First-principles data

compound  symmetry  case  functional  remark  result
additional Ar atom in a-WN  -  mean over cells  DFT (r2SCAN)  not checked against measurements; a most stable site has a host atom moved to another place, and a lower one may have been missed; leaves out a cell with no converged saddle; a learned potential made the glass  zero-point vibrational correction to Ea for diffusion 0.01 eV
the reaction H2* → 2 H* on Si-terminated PtSi(011) (axes b < a < c) precovered with 11.4 F per nm²  -  1.58 nm² cell  RPBE//rev-vdW-DF2  the surface itself rearranges; the layer rearranges into a lower form than its reference; an adsorbed state may be short-lived; the layer has a lower arrangement that the search missed; counts from the reactant's rearranged layer; the search may have missed a lower arrangement of the layer; may include a further rebuilding of the surface; the layer is metastable  reaction barrier measured from the adsorbed reactant 1.74 eV
diamond cubic Si  Fd3̄m, No. 227  (Au_{Si}–Sn_{Si}) defect complex, charge +1, spin 1, about C3v symmetry, nucleus: Si with 3 Si at 2.34 to 2.37 Å and 1 Sn at 2.54 Å, 4.24 Å from the atom with the most spin, mean of 3 alike  hybrid DFT (HSE06)  the ground state is unsure  Voronoi spin population of the atom 0.022 electrons; s contribution to the site's PAW-sphere spin magnetisation 0.001 electrons; p-orbital spin population in the atom's PAW sphere 0.010 electrons
precursor complex in the gas-phase ligand metathesis of WHF₅ with BH₃ giving WH₂F₄ and BH₂F  -  singlet  ωB97M-V//ωB97X-D3(BJ)  not checked against measurements  H_rel (298 K, separated reactants as zero) -101.1 kJ mol⁻¹